DFT results

HSE06+D3(BJ) gives monoclinic ordered NbSnTe2.5S0.5Se (Cm) (remark: doubtful: it includes the strain energy of another functional's geometry) an energy of mixing from NbSnS3Se and NbSnTe3Se in the Pm structure of 11.56 meV/atom.